Compound  Space group  Theory  ρ_calc [g/cm^3]  Energy above the lowest-energy combination of other phases [meV/atom]  Crystal binding energy relative to isolated atoms [eV per atom]  DOS at the Fermi level [per eV per atom]
hexagonal NiRuP  P-62m, No. 189  r2SCAN meta-GGA  8.57  165  5.21  0.72